* Be₂CaAsP [P3̄m1]: hybrid DFT (HSE06) computed band gap 1.11 eV